DFT results

Calculations on the gas-phase reaction TeMe(OH) → TeMe + OH with PBE0-D3(BJ) yield a Te-O bond length to the leaving ligand in the reactant of 1.968 Å, a total Mayer-Wiberg bond order to the leaving ligand of 0.82, a relaxed force constant of the bond that breaks of 320 N/m, a Σq_Bader over the atoms of the leaving ligand, reactant state of -0.56 e and a vertical bond dissociation energy, electronic energy only of 288 kJ/mol.